Simulation summary

delta-InNi by derived from r²SCAN, and from the RPA on the lowest face (on RPBE's orbitals, with r²SCAN's relaxation) -> Gb/γ_s with b the interatomic spacing and γ_s from the RPA 9.56
Pt2Si (I4/mmm) by derived from r²SCAN, and from the RPA on the lowest face (on RPBE's orbitals, with r²SCAN's relaxation) -> Gb/γ_s with b the interatomic spacing and γ_s from the RPA 11.3